Cu2LiNaO4 in Cm, monoclinic was studied in HSE06 hybrid DFT, where its calculated minimum direct band gap equals 2.33 eV and its bandgap calculated with spin–orbit coupling (SOC) equals 2.06 eV.
Within HSE06 hybrid DFT, PuAg2KCl6 in R-3, rhombohedral is found to have a calculated minimum direct band gap of 3.52 eV.